Relaxed structures from a DFT study of these cases:
- a Si vacancy with added 3 H near the interface of amorphous SiO2 on amorphous InGaZnO4
- a Si vacancy near the interface of amorphous SiO2 on amorphous InGaZnO4

They can include metastable forms and reference structures, such as a clean host or a free molecule. Learned potentials proposed many of the starting structures, and made any amorphous part.

A periodic cell (Ga20H3In20O150Si34Zn20, net moment 1 μB), relaxed in r2SCAN:
247
Lattice="11 0 0 0 11 0 0 0 26.3236" pbc="T T T"
O 7.619 10.002 0.142
Si 9.31 10.09 0.066
O 9.778 0.564 0.36
O 6.734 1.924 0.428
Zn 0.471 5.817 0.546
O 1.543 7.523 0.497
Zn 8.854 2.146 0.614
O 4.628 3.77 0.577
Ga 6.276 0.184 0.712
O 2.152 2.55 0.706
O 2.13 10.479 0.802
In 5.394 5.827 0.922
O 9.575 6.053 0.983
O 6.671 7.472 1.116
O 9.993 9.061 1.145
In 8.647 7.577 1.92
Ga 0.891 8.754 1.898
Zn 2.996 3.92 1.973
O 9.04 3.314 2.119
In 1.904 1.053 2.177
O 1.081 4.797 2.169
O 6.024 10.82 2.468
O 4.278 5.464 2.668
Zn 4.59 9.428 2.687
Ga 10.68 3.691 2.816
O 2.66 8.5 2.829
O 5.967 2.921 3.132
O 10.914 7.538 3.09
O 0.698 10.289 3.14
O 0.437 2.084 3.268
O 3.498 10.969 3.342
O 3.135 2.55 3.409
Zn 7.834 2.618 3.425
Zn 3.643 7.043 3.732
O 8.131 8.59 3.656
Ga 5.553 4.588 3.775
Zn 7.432 10.361 3.788
O 7.006 5.725 3.883
Zn 0.804 5.977 3.863
In 5.024 1.276 4.003
O 8.53 0.938 4.119
Ga 2.224 9.891 4.145
O 5.094 8.292 4.239
O 10.319 4.652 4.42
In 10.603 0.674 4.581
Zn 6.818 7.496 4.835
In 9.933 8.261 4.801
O 2.384 6.232 4.954
Ga 2.495 2.227 5.128
O 6.225 10.968 5.249
O 1.668 0.581 5.405
O 4.759 4.643 5.43
In 8.376 5.027 5.371
O 7.292 3.234 5.519
O 2.602 9.095 5.721
O 10.081 10.032 5.765
O 4.162 1.854 5.914
O 8.598 7.026 5.896
Zn 5.049 9.442 5.909
O 1.771 3.644 6.059
In 7.931 1.28 6.248
O 10.106 1.952 6.214
Zn 10.837 3.754 6.191
Ga 3.099 4.967 6.239
O 0.199 7.192 6.157
Ga 1.947 7.577 6.516
Ga 5.622 3.578 6.739
O 6.191 8.037 6.852
O 9.484 4.84 7.273
In 2.042 10.574 7.285
O 3.149 6.451 7.41
O 6.154 1.908 7.515
Ga 9.977 6.724 7.497
O 4.246 10.208 7.542
O 6.577 4.973 7.637
Ga 4.54 1.033 7.69
Zn 9.893 10.018 7.69
O 3.917 3.968 7.76
O 7.882 10.707 7.796
Zn 5.291 6.554 7.882
Ga 7.438 8.841 7.946
Zn 10.499 1.811 8.214
O 1.692 8.671 8.236
O 8.597 2.264 8.337
O 9.19 8.254 8.298
O 0.316 0.066 8.411
O 2.811 1.329 8.422
Ga 7.966 4.041 8.542
Ga 2.547 3.146 8.645
O 0.701 3.328 8.82
O 0.362 6.246 8.781
Ga 7.083 1.195 9.136
In 2.294 6.981 9.431
O 4.47 7.556 9.4
O 5.191 0.676 9.621
Ga 10.791 4.739 9.634
O 6.829 8.882 9.694
In 4.796 9.6 9.686
O 6.785 3.123 9.835
O 8.94 4.941 9.874
Zn 0.992 9.629 9.933
O 3.35 3.172 10.419
Zn 5.199 3.873 10.639
O 7.808 0.531 10.732
O 2.914 10.109 10.712
O 10.389 10.213 10.835
In 3.189 1.13 10.876
O 6.19 5.655 10.942
O 3.315 5.814 10.893
In 8.458 9.43 10.874
Ga 4.83 6.834 11.141
O 1.391 8.031 11.145
O 9.863 2.441 11.331
Ga 7.997 5.729 11.301
O 0.452 4.986 11.358
In 7.83 2.469 11.55
Zn 2.299 4.345 11.614
Ga 10.644 0.823 11.702
O 8.922 7.242 11.75
O 1.327 1.543 11.889
O 4.782 8.508 11.972
O 5.836 2.675 12.34
In 0.138 6.936 12.385
Zn 10.313 3.894 12.576
O 8.115 4.37 12.583
In 2.703 8.897 12.704
O 7.65 9.47 12.793
O 3.659 1.322 12.983
O 9.985 0.132 13.367
O 5.958 0.195 13.415
O 4.575 5.749 13.449
Ga 5.784 9.275 13.4
Si 5.169 1.619 13.465
O 2.162 6.853 13.502
Zn 7.961 0.188 13.585
O 2.42 4.159 13.551
O 10.303 5.554 13.727
Zn 8.443 7.881 13.713
O 10.364 8.441 13.691
O 1.393 10.172 13.735
In 1.848 2.007 13.904
O 8.192 2.059 14.075
In 6.724 3.866 14.149
Si 2.998 5.593 14.098
Si 10.85 9.926 14.103
O 10.826 2.786 14.153
O 4.084 9.305 14.403
O 5.615 5.612 14.485
O 6.604 7.998 14.483
H 6.128 7.139 14.601
O 5.365 2.458 14.813
Si 9.473 2.533 14.982
Si 9.771 5.426 15.218
O 8.873 4.044 15.43
O 8.745 6.677 15.451
O 3.152 5.634 15.698
O 10.399 10.103 15.671
O 2.179 1.756 15.853
Si 4.185 9.621 15.995
H 7.997 6.717 16.089
O 0.023 5.384 16.204
O 5.41 10.665 16.172
O 9.747 1.609 16.267
O 7.925 10.803 16.445
Si 9.524 0.036 16.643
O 2.866 10.289 16.649
O 4.638 8.293 16.807
Si 2.517 0.833 17.098
O 4.446 3.769 17.094
Si 6.524 0.202 17.188
Si 3.461 5.039 17.162
O 6.68 6.588 17.239
O 6.337 1.8 17.405
Si 0.527 5.35 17.721
O 2.006 4.695 17.814
Si 4.957 2.494 17.942
H 7.107 6.049 17.916
Si 5.305 7.291 17.857
O 3.796 1.381 17.958
O 4.215 6.125 18.109
O 1.29 0.835 18.156
O 0.555 6.892 18.229
O 9.931 10.725 18.166
O 10.449 4.51 18.582
O 6.447 10.498 18.647
Si 10.961 0.642 19.026
O 5.806 8.024 19.225
O 10.122 1.997 19.297
O 5.321 3.017 19.438
O 2.568 8.083 19.506
Si 1.138 7.338 19.661
Si 10.299 3.494 19.831
Si 5.868 9.556 19.817
O 4.328 9.888 20.212
O 0.146 8.353 20.434
O 0.329 10.975 20.437
O 3.109 3.974 20.47
O 1.345 6.002 20.532
O 0.631 3.5 20.726
Si 4.687 3.781 20.697
O 9.034 3.98 20.729
Si 3.325 8.76 20.778
O 5.303 5.276 20.854
Si 1.76 4.561 21.108
O 6.698 9.738 21.181
Si 0.618 9.654 21.301
O 4.067 7.587 21.623
O 2.19 9.486 21.667
O 4.927 2.942 22.05
Si 5.032 6.357 22.033
Si 8.777 3.901 22.327
O 6.489 6.925 22.377
O 7.497 2.976 22.609
O 1.894 4.749 22.695
O 10.836 9.751 22.687
Si 6.749 10.307 22.724
O 8.905 7.991 22.81
O 6.049 0.763 22.854
Si 6.063 2.357 23.035
O 10.136 3.381 23.016
O 8.517 5.369 23.008
O 8.336 10.559 23.003
Si 7.848 6.849 23.212
O 4.367 5.553 23.297
Si 9.428 9.433 23.371
O 6.114 9.288 23.778
Si 2.913 5.086 23.891
O 5.704 2.797 24.55
Si 10.566 3.441 24.584
O 2.371 6.387 24.701
O 0.744 2.361 24.803
O 2.968 3.727 24.777
O 7.577 6.911 24.813
O 9.668 9.41 24.957
O 2.996 0.956 25.1
O 10.909 4.94 25.146
O 2.825 9.121 25.055
O 9.137 3.18 25.342
Si 2.249 2.396 25.419
In 6.195 8.466 25.629
In 8.697 5.266 25.664
Si 2.75 7.614 25.698
Si 3.161 10.51 25.873
Si 5.923 3.213 26.102
O 4.302 7.316 26.178
O 6.839 4.567 26.252
O 4.769 10.331 26.316

A periodic cell (Ga20H3In20O150Si34Zn20, charge +1), relaxed in r2SCAN:
247
Lattice="11 0 0 0 11 0 0 0 26.3236" pbc="T T T"
Si 9.31 10.076 0.1
O 4.739 10.275 0.093
O 7.617 9.952 0.178
O 6.72 1.881 0.397
O 9.75 0.544 0.458
O 1.556 7.465 0.511
Zn 8.836 2.148 0.612
O 4.641 3.729 0.566
Zn 0.443 5.782 0.581
Ga 6.284 0.147 0.73
O 2.158 2.489 0.739
O 2.083 10.402 0.816
In 5.405 5.783 0.895
O 9.534 6.02 0.988
O 6.619 7.472 1.157
O 10.005 9.03 1.162
In 8.616 7.577 1.877
Ga 0.944 8.735 1.873
Zn 3.025 3.868 1.965
In 1.911 0.994 2.204
O 9.074 3.227 2.193
O 1.087 4.728 2.185
O 6.085 10.79 2.503
O 4.34 5.403 2.672
Zn 4.65 9.376 2.684
O 2.755 8.455 2.822
Ga 10.721 3.608 2.864
O 0.01 7.479 3.067
O 0.764 10.246 3.145
O 6.047 2.848 3.171
O 3.535 10.934 3.325
O 0.488 2.021 3.355
O 3.185 2.546 3.451
Zn 7.898 2.477 3.486
Zn 3.715 6.993 3.729
O 8.191 8.549 3.673
Ga 5.598 4.521 3.776
O 7.061 5.638 3.917
Zn 0.854 5.911 3.869
Zn 7.437 10.292 3.869
In 5.062 1.214 3.999
Ga 2.282 9.824 4.141
O 8.591 0.822 4.253
O 5.178 8.23 4.259
O 10.408 4.532 4.503
In 10.679 0.607 4.673
In 10.002 8.172 4.76
O 2.459 6.147 4.927
Zn 6.871 7.409 4.873
Ga 2.611 2.221 5.177
O 6.199 10.905 5.289
O 1.794 0.582 5.417
O 4.822 4.6 5.447
In 8.446 4.941 5.371
O 7.332 3.153 5.59
O 2.725 9.019 5.706
O 10.666 9.817 5.743
O 4.317 1.902 5.936
O 8.641 6.964 5.86
Zn 5.062 9.323 5.967
O 0.231 7.011 6.095
O 10.121 1.873 6.321
O 1.921 3.567 6.297
Zn 10.916 3.665 6.316
Ga 3.216 5.002 6.276
In 7.921 1.234 6.369
Ga 1.936 7.531 6.482
Ga 5.688 3.52 6.736
O 6.267 7.957 6.924
In 2.1 10.503 7.245
O 9.49 4.763 7.279
O 3.074 6.418 7.426
O 8.276 10.485 7.398
Ga 10.037 6.623 7.492
Zn 10.125 9.791 7.603
O 4.322 10.179 7.585
Ga 4.594 0.999 7.692
O 6.207 1.873 7.682
O 6.641 4.907 7.68
O 4.052 3.925 7.888
Ga 7.57 8.856 7.858
O 1.605 8.646 8.165
O 2.824 1.274 8.258
Zn 10.391 1.655 8.307
Zn 5.727 6.639 8.345
O 9.255 8.119 8.304
O 0.381 0.015 8.416
Ga 2.426 3.059 8.397
O 8.538 2.203 8.55
Ga 8.015 4.027 8.611
O 0.585 3.234 8.72
O 0.427 6.157 8.742
In 2.337 6.973 9.373
O 4.378 7.69 9.452
Ga 6.909 1.502 9.566
Ga 10.843 4.676 9.63
O 6.897 9.193 9.557
O 5.122 0.745 9.746
Zn 4.876 4.107 9.812
In 4.81 9.656 9.774
O 9.012 4.969 9.878
Zn 0.954 9.66 9.916
O 6.683 3.357 9.999
O 3.143 3.093 10.207
O 6.386 6.293 10.336
O 3.596 5.595 10.553
O 2.822 10.169 10.7
O 10.309 10.377 10.688
In 3.111 1.18 10.883
In 8.454 9.472 10.876
O 1.41 8.044 11.049
O 7.771 0.721 11.057
Ga 8.041 6.019 11.074
Ga 4.845 6.83 11.244
O 0.649 4.967 11.264
O 9.689 2.652 11.438
Ga 10.447 0.97 11.647
Zn 2.515 4.31 11.558
O 9.113 7.423 11.571
O 1.185 1.602 11.86
In 7.653 2.958 11.99
O 4.763 8.621 11.957
In 0.242 6.888 12.331
O 5.665 2.573 12.384
O 7.636 4.984 12.543
Zn 10.842 3.754 12.585
In 2.681 9.027 12.674
O 7.552 9.341 12.8
O 3.574 1.121 12.966
O 4.691 5.985 13.066
O 9.869 0.033 13.213
Zn 7.854 0.27 13.223
O 2.567 4.318 13.435
O 2.259 6.991 13.374
O 5.913 0.148 13.506
Si 5.073 1.558 13.47
Ga 5.681 9.284 13.483
O 10.488 5.402 13.588
Zn 8.589 7.939 13.619
O 10.516 8.428 13.633
O 1.329 10.343 13.759
O 8.18 2.06 13.931
Si 3.222 5.743 13.854
In 1.754 1.561 13.953
O 10.844 2.566 14.111
Si 10.777 9.955 14.063
In 6.511 5.655 14.185
O 3.963 9.363 14.447
O 6.311 7.819 14.487
O 4.949 2.214 14.928
Si 9.414 2.504 14.899
O 8.476 6.494 14.853
Si 9.705 5.459 15.01
H 5.558 2.947 15.199
O 9.057 4.016 15.363
O 3.562 5.755 15.454
H 6.402 7.84 15.461
O 10.255 10.092 15.595
O 6.367 4.353 15.72
O 2.06 1.91 15.892
Si 4.004 9.69 16.054
O 9.609 1.569 16.194
O 10.752 5.838 16.162
O 5.332 10.587 16.253
O 7.827 10.73 16.531
Si 9.416 0.022 16.622
O 2.703 10.461 16.605
H 6.591 5.95 16.913
O 4.258 8.38 16.948
O 4.34 3.769 17.008
Si 3.448 5.119 16.951
O 6.428 6.905 17.031
Si 2.416 0.987 17.139
Si 6.441 0.186 17.246
O 6.252 1.792 17.38
O 1.906 4.853 17.359
Si 0.433 5.51 17.572
Si 4.918 2.554 17.92
Si 5.105 7.369 17.874
O 3.721 1.476 17.987
O 4.127 6.095 18.064
O 9.926 10.749 18.12
O 1.221 0.992 18.218
O 0.582 6.959 18.275
O 10.502 4.535 18.473
O 6.36 10.555 18.734
Si 10.87 0.709 19.026
O 5.654 8.069 19.238
O 10 2.053 19.279
O 5.323 3.152 19.369
O 2.572 8.089 19.615
Si 10.28 3.564 19.75
Si 1.132 7.351 19.725
Si 5.791 9.576 19.876
O 4.279 9.95 20.33
O 0.23 0.007 20.425
O 3.078 3.977 20.409
O 0.127 8.369 20.481
Si 4.663 3.862 20.648
O 1.316 6.005 20.587
O 0.609 3.496 20.655
O 9.073 4.108 20.709
O 5.2 5.381 20.846
Si 3.28 8.816 20.885
Si 1.736 4.539 21.087
O 6.662 9.7 21.228
Si 0.554 9.706 21.308
O 2.12 9.568 21.717
O 4.021 7.665 21.771
O 4.953 3.01 21.988
Si 4.977 6.399 22.082
Si 8.799 3.937 22.296
O 6.452 6.925 22.434
O 7.523 2.993 22.547
O 1.901 4.654 22.686
O 10.765 9.815 22.69
Si 6.69 10.325 22.747
O 6.018 0.799 22.806
O 8.871 8.009 22.854
Si 6.076 2.395 22.971
O 10.145 3.398 23.011
O 8.51 5.375 23.06
O 8.267 10.569 23.075
Si 7.824 6.856 23.239
O 4.345 5.534 23.327
Si 9.386 9.461 23.399
O 6.022 9.351 23.831
Si 2.894 5.029 23.89
O 5.734 2.829 24.502
Si 10.562 3.409 24.583
O 2.333 6.327 24.702
O 0.729 2.32 24.832
O 2.952 3.678 24.801
O 7.554 6.915 24.848
O 9.675 9.434 24.982
O 2.986 0.899 25.144
O 2.831 9.066 25.073
O 10.9 4.901 25.177
O 9.127 3.144 25.333
Si 2.238 2.346 25.44
In 8.702 5.247 25.622
In 6.163 8.446 25.632
Si 2.744 7.548 25.688
Si 3.143 10.448 25.904
Si 5.933 3.184 26.067
O 4.3 7.246 26.156
O 6.862 4.529 26.272

A periodic cell (Ga20H3In20O150Si34Zn20, charge -1), relaxed in r2SCAN:
247
Lattice="11 0 0 0 11 0 0 0 26.3236" pbc="T T T"
O 4.768 10.298 0
Si 9.284 10.041 0.102
O 7.596 9.946 0.198
O 9.748 0.527 0.323
O 6.731 1.873 0.353
O 4.649 3.72 0.519
O 1.542 7.49 0.497
Zn 8.855 2.131 0.58
Zn 0.44 5.791 0.586
Ga 6.27 0.154 0.725
O 2.175 2.51 0.718
O 2.134 10.453 0.789
In 5.395 5.767 0.879
O 9.531 6.033 0.953
O 6.632 7.436 1.118
O 9.982 9.043 1.197
In 8.609 7.554 1.894
Ga 0.931 8.704 1.917
Zn 2.991 3.886 1.984
O 9.054 3.221 2.147
In 1.924 1.001 2.195
O 1.063 4.729 2.17
O 6.052 10.78 2.484
O 4.319 5.389 2.643
Zn 4.627 9.374 2.735
Ga 10.699 3.597 2.84
O 2.731 8.457 2.823
O 6.013 2.839 3.122
O 10.973 7.447 3.057
O 0.761 10.244 3.109
O 0.443 1.992 3.288
O 3.524 10.934 3.333
O 3.137 2.541 3.439
Zn 7.876 2.494 3.469
O 8.16 8.553 3.649
Zn 3.684 6.985 3.728
Ga 5.594 4.513 3.753
O 7.058 5.629 3.857
Zn 0.803 5.889 3.927
Zn 7.426 10.298 3.86
In 5.056 1.212 4.003
O 8.578 0.83 4.209
Ga 2.248 9.855 4.166
O 5.162 8.199 4.256
O 10.387 4.497 4.479
In 10.656 0.616 4.664
In 9.962 8.16 4.754
O 2.453 6.103 4.897
Zn 6.855 7.395 4.87
Ga 2.59 2.205 5.182
O 6.184 10.895 5.266
O 1.772 0.56 5.4
O 4.827 4.609 5.425
In 8.437 4.935 5.353
O 7.324 3.158 5.516
O 2.703 8.994 5.684
O 10.648 9.806 5.687
O 8.601 6.949 5.805
O 4.297 1.904 5.899
O 0.212 6.952 6.03
Zn 5.063 9.304 5.971
O 10.1 1.867 6.305
O 1.903 3.569 6.275
Ga 3.215 5.002 6.272
In 7.931 1.251 6.356
Zn 10.897 3.647 6.355
Ga 1.898 7.524 6.483
Ga 5.689 3.542 6.723
O 6.277 7.965 6.941
O 9.479 4.765 7.248
In 2.099 10.474 7.284
O 3.061 6.422 7.407
O 8.273 10.481 7.359
Ga 10.063 6.593 7.488
O 4.294 10.178 7.536
O 6.206 1.905 7.601
Zn 10.128 9.777 7.564
Ga 4.594 0.996 7.662
O 6.651 4.91 7.668
O 4.043 3.935 7.857
Ga 7.581 8.862 7.885
O 1.523 8.591 8.084
O 2.806 1.304 8.186
O 9.27 8.099 8.232
Zn 10.366 1.631 8.342
O 0.358 -0.001 8.379
Ga 2.41 3.079 8.374
Zn 5.761 6.649 8.373
O 8.514 2.219 8.529
Ga 7.992 4.031 8.648
O 0.564 3.234 8.698
O 0.455 6.126 8.708
In 2.346 7.015 9.375
O 4.402 7.696 9.438
Ga 6.881 1.52 9.524
O 5.115 0.76 9.596
O 6.927 9.217 9.58
Ga 10.862 4.679 9.651
Zn 4.85 4.117 9.811
In 4.827 9.674 9.787
O 9.029 4.985 9.855
Zn 0.85 9.656 9.921
O 6.638 3.356 10.013
O 3.117 3.086 10.182
O 6.423 6.302 10.347
O 2.753 10.13 10.363
O 3.614 5.594 10.539
In 3.039 1.126 10.743
O 10.303 10.477 10.773
O 7.643 0.756 11.03
O 1.424 8.07 11.036
In 8.398 9.682 10.974
Ga 8.081 6.006 11.102
Ga 4.864 6.837 11.241
O 0.676 4.983 11.26
O 9.703 2.617 11.501
Zn 2.526 4.296 11.568
O 9.122 7.429 11.609
Ga 10.553 1.006 11.822
O 4.825 8.633 11.942
O 1.332 1.586 12.008
In 7.594 2.785 12.055
O 3.966 0.27 12.378
In 0.335 6.924 12.37
O 7.667 4.87 12.502
O 5.607 2.432 12.589
Zn 10.835 3.779 12.604
In 2.78 9.232 12.614
O 7.596 9.405 12.894
O 4.732 5.982 13.042
O 9.904 0.041 13.345
O 2.347 7.091 13.347
Si 4.887 1.223 13.373
O 2.558 4.407 13.434
Ga 5.71 9.277 13.531
O 10.574 5.438 13.613
Zn 8.662 7.947 13.578
Zn 7.913 0.238 13.681
O 10.584 8.449 13.686
Si 3.253 5.814 13.834
O 1.39 10.384 13.833
O 6 0.115 13.896
O 8.261 2.111 14.034
O 10.931 2.554 14.125
In 6.586 5.647 14.098
Si 10.852 9.965 14.149
In 1.874 1.641 14.192
O 3.884 1.717 14.522
O 6.32 7.784 14.483
O 3.981 9.31 14.487
O 8.514 6.494 14.807
Si 9.533 2.543 14.96
Si 9.771 5.508 15.017
O 3.569 5.781 15.446
O 9.254 4.048 15.456
H 6.429 7.801 15.461
O 10.309 10.08 15.689
H 5.731 4.129 15.945
O 6.482 4.726 15.861
Si 3.961 9.616 16.084
O 1.614 1.792 16.228
O 10.779 5.998 16.174
O 9.656 1.583 16.254
O 5.329 10.406 16.41
O 7.84 10.781 16.494
O 2.678 10.417 16.627
Si 9.443 0.042 16.661
H 6.537 6.078 16.73
O 4.215 3.682 16.919
Si 3.457 5.12 16.923
O 6.474 7.031 17.047
O 4.099 8.278 16.974
Si 6.442 0.173 17.241
Si 2.305 0.862 17.3
O 6.131 1.769 17.253
O 1.912 4.942 17.378
Si 0.438 5.591 17.567
Si 5.107 7.375 17.849
Si 4.81 2.509 17.865
O 3.656 1.411 18.046
O 4.237 6.011 18.049
O 9.856 10.75 18.189
O 0.567 7.017 18.325
O 10.507 4.586 18.448
O 1.304 0.637 18.564
O 6.463 10.638 18.779
Si 10.82 0.629 19.152
O 5.623 8.134 19.21
O 10.077 2.068 19.253
O 5.289 3.16 19.281
O 2.591 8.187 19.593
Si 10.298 3.592 19.703
Si 1.191 7.387 19.74
Si 5.832 9.622 19.858
O 4.333 10.034 20.342
O 3.08 3.873 20.453
O 0.602 3.564 20.641
Si 4.678 3.847 20.596
O 1.487 6.032 20.553
O 0.179 8.338 20.571
O 10.938 10.969 20.623
O 9.074 4.095 20.671
O 5.132 5.396 20.79
Si 3.304 8.911 20.86
Si 1.77 4.547 21.08
O 6.709 9.686 21.215
Si 0.539 9.693 21.398
O 4.018 7.727 21.742
O 2.141 9.691 21.673
O 5.061 3.006 21.922
Si 4.944 6.427 22.023
Si 8.83 3.924 22.261
O 6.44 6.906 22.359
O 7.602 2.926 22.533
O 1.879 4.68 22.683
Si 6.755 10.304 22.73
O 6.076 0.776 22.81
O 8.86 7.963 22.815
O 10.857 9.666 22.845
Si 6.136 2.377 22.942
O 10.185 3.428 22.984
O 8.484 5.35 23.014
O 8.343 10.533 23.05
Si 7.792 6.826 23.194
O 4.322 5.569 23.277
Si 9.401 9.377 23.428
O 6.096 9.318 23.806
Si 2.884 5.064 23.873
O 5.766 2.843 24.457
Si 10.582 3.435 24.562
O 2.331 6.363 24.685
O 0.752 2.35 24.81
O 2.965 3.713 24.778
O 7.51 6.878 24.798
O 9.586 9.289 25.019
O 3.007 0.935 25.098
O 2.831 9.09 25.052
O 10.908 4.928 25.157
O 9.148 3.156 25.305
Si 2.259 2.376 25.424
In 8.699 5.253 25.6
In 6.168 8.445 25.629
Si 2.738 7.579 25.684
Si 3.164 10.483 25.867
Si 5.947 3.182 26.034
O 4.29 7.261 26.153
O 6.873 4.522 26.253

A periodic cell (Ga20H3In20O150Si34Zn20, net moment 1 μB), relaxed in r2SCAN:
247
Lattice="11 0 0 0 11 0 0 0 26.3236" pbc="T T T"
O 4.76 10.292 0.035
Si 9.299 10.063 0.111
O 7.609 9.956 0.201
O 9.756 0.543 0.39
O 6.727 1.883 0.364
O 4.649 3.73 0.533
O 1.553 7.479 0.498
Zn 8.849 2.147 0.585
Zn 0.445 5.789 0.586
Ga 6.275 0.159 0.727
O 2.173 2.503 0.724
O 2.117 10.432 0.799
In 5.404 5.778 0.885
O 9.536 6.033 0.963
O 6.628 7.457 1.136
O 9.996 9.043 1.19
In 8.614 7.567 1.883
Ga 0.94 8.718 1.896
Zn 3.011 3.88 1.973
In 1.919 0.998 2.196
O 9.07 3.229 2.163
O 1.076 4.729 2.178
O 6.061 10.79 2.493
O 4.332 5.396 2.656
Zn 4.636 9.377 2.716
O 2.746 8.458 2.821
Ga 10.714 3.602 2.851
O 6.029 2.844 3.146
O 10.994 7.46 3.06
O 0.762 10.245 3.124
O 0.47 2.007 3.324
O 3.526 10.936 3.336
O 3.16 2.546 3.444
Zn 7.886 2.486 3.46
Zn 3.699 6.99 3.729
O 8.172 8.551 3.657
Ga 5.598 4.518 3.765
O 7.063 5.632 3.88
Zn 0.826 5.898 3.906
Zn 7.432 10.298 3.857
In 5.057 1.215 4.004
O 8.582 0.833 4.218
Ga 2.261 9.84 4.155
O 5.171 8.214 4.264
O 10.402 4.505 4.495
In 10.661 0.617 4.671
In 9.978 8.164 4.751
O 2.46 6.117 4.908
Zn 6.866 7.401 4.869
Ga 2.588 2.209 5.174
O 6.198 10.907 5.279
O 1.771 0.569 5.414
O 4.832 4.61 5.44
In 8.45 4.935 5.351
O 7.323 3.166 5.559
O 2.697 9.001 5.693
O 10.627 9.816 5.711
O 8.617 6.951 5.827
O 4.293 1.9 5.914
O 0.216 6.966 6.046
Zn 5.072 9.312 5.968
O 10.091 1.869 6.319
O 1.908 3.565 6.291
Ga 3.217 5.003 6.271
In 7.916 1.241 6.351
Zn 10.895 3.649 6.352
Ga 1.905 7.523 6.487
Ga 5.696 3.54 6.733
O 6.276 7.968 6.955
O 9.468 4.765 7.275
In 2.085 10.479 7.269
O 3.054 6.412 7.42
O 8.257 10.504 7.413
Ga 10.044 6.61 7.48
O 4.295 10.18 7.545
O 6.201 1.899 7.634
Zn 10.111 9.796 7.581
Ga 4.588 1 7.659
O 6.632 4.902 7.719
O 4.045 3.928 7.867
Ga 7.579 8.866 7.894
O 1.544 8.6 8.107
O 2.805 1.293 8.225
Zn 10.363 1.636 8.335
O 9.265 8.111 8.258
O 0.362 0.003 8.402
Ga 2.405 3.082 8.365
Zn 5.761 6.643 8.377
O 8.512 2.215 8.569
O 0.563 3.237 8.707
Ga 8.004 4.03 8.654
O 0.433 6.147 8.72
In 2.339 7.001 9.378
O 4.399 7.679 9.449
Ga 6.88 1.51 9.536
O 5.107 0.747 9.637
Ga 10.853 4.689 9.641
O 6.914 9.21 9.594
In 4.814 9.656 9.739
Zn 4.851 4.12 9.793
O 9.02 4.963 9.9
Zn 0.851 9.631 9.907
O 6.632 3.34 10.053
O 3.118 3.085 10.186
O 6.418 6.3 10.37
O 2.763 10.104 10.416
O 3.609 5.594 10.549
In 3.025 1.112 10.686
O 10.276 10.435 10.763
In 8.385 9.62 10.986
O 7.621 0.756 11.086
Ga 8.063 5.994 11.131
O 1.417 8.058 11.054
O 0.672 4.981 11.258
Ga 4.86 6.831 11.251
O 9.702 2.605 11.498
Zn 2.521 4.302 11.555
O 9.099 7.427 11.63
Ga 10.516 0.975 11.78
O 1.292 1.586 11.951
In 7.625 2.812 12.034
O 4.807 8.63 11.966
In 0.324 6.904 12.376
O 3.802 0.358 12.487
O 7.642 4.868 12.546
O 5.585 2.43 12.57
Zn 10.84 3.766 12.583
In 2.754 9.181 12.611
O 7.58 9.392 12.926
O 4.735 5.953 13.052
O 9.906 0.045 13.341
Si 4.887 1.212 13.352
O 2.562 4.363 13.43
O 2.34 7.043 13.357
Zn 7.902 0.228 13.637
O 10.549 5.412 13.606
Zn 8.664 7.938 13.607
Ga 5.695 9.233 13.554
O 10.588 8.447 13.68
Si 3.259 5.773 13.848
O 1.389 10.387 13.819
O 5.962 0.104 13.864
In 1.88 1.629 14.035
O 8.252 2.094 14.024
O 10.946 2.575 14.136
Si 10.851 9.963 14.144
In 6.552 5.629 14.157
O 3.96 1.97 14.471
O 6.302 7.757 14.523
O 3.969 9.301 14.498
O 8.518 6.489 14.828
Si 9.537 2.522 14.941
Si 9.764 5.49 15.017
O 9.186 4.027 15.439
O 3.609 5.746 15.446
H 6.45 7.786 15.499
O 10.314 10.072 15.684
O 6.435 4.719 15.947
H 7.216 4.158 16.041
O 1.846 1.75 16.077
Si 3.984 9.578 16.104
O 9.69 1.571 16.237
O 10.788 5.937 16.167
O 5.322 10.442 16.374
O 7.844 10.782 16.478
Si 9.445 0.03 16.657
O 2.686 10.348 16.666
H 6.64 6.093 16.76
Si 3.499 5.094 16.935
O 4.143 3.626 16.964
O 4.176 8.254 16.988
O 6.549 7.047 17.065
Si 6.446 0.169 17.239
Si 2.387 0.834 17.271
O 6.172 1.772 17.256
O 1.941 4.99 17.389
Si 0.454 5.591 17.577
Si 4.84 2.504 17.87
Si 5.173 7.345 17.874
O 3.728 1.341 18.041
O 4.314 5.978 18.043
O 9.861 10.756 18.185
O 0.533 7.028 18.317
O 1.257 0.792 18.421
O 10.531 4.57 18.45
O 6.457 10.601 18.76
Si 10.822 0.672 19.12
O 5.664 8.098 19.242
O 10.034 2.079 19.265
O 5.31 3.139 19.294
O 2.583 8.143 19.598
Si 10.307 3.597 19.722
Si 1.157 7.384 19.741
Si 5.84 9.601 19.866
O 4.328 9.993 20.32
O 3.096 3.937 20.412
O 0.056 0.002 20.564
O 0.626 3.526 20.639
Si 4.69 3.851 20.595
O 1.401 6.02 20.557
O 0.164 8.366 20.555
O 9.097 4.131 20.686
O 5.194 5.383 20.805
Si 3.309 8.868 20.858
Si 1.77 4.547 21.072
O 6.707 9.704 21.223
Si 0.563 9.709 21.38
O 4.03 7.693 21.74
O 2.157 9.652 21.681
O 5.022 3.003 21.931
Si 4.976 6.41 22.037
Si 8.83 3.949 22.273
O 6.457 6.922 22.387
O 7.575 2.979 22.524
O 1.906 4.671 22.672
Si 6.752 10.327 22.738
O 6.075 0.799 22.807
O 8.877 7.997 22.833
O 10.85 9.732 22.809
Si 6.121 2.398 22.943
O 10.178 3.426 22.991
O 8.511 5.377 23.037
O 8.338 10.564 23.052
Si 7.816 6.854 23.213
O 4.346 5.551 23.288
Si 9.411 9.422 23.424
O 6.093 9.345 23.819
Si 2.902 5.05 23.872
O 5.761 2.852 24.465
Si 10.58 3.43 24.567
O 2.346 6.349 24.684
O 0.746 2.341 24.817
O 2.966 3.699 24.781
O 7.535 6.905 24.819
O 9.623 9.356 25.013
O 3.001 0.921 25.115
O 2.835 9.082 25.057
O 10.912 4.92 25.165
O 9.143 3.157 25.309
Si 2.255 2.366 25.428
In 8.705 5.258 25.603
In 6.171 8.453 25.632
Si 2.746 7.567 25.681
Si 3.159 10.47 25.88
Si 5.946 3.192 26.04
O 4.3 7.259 26.152
O 6.874 4.532 26.258
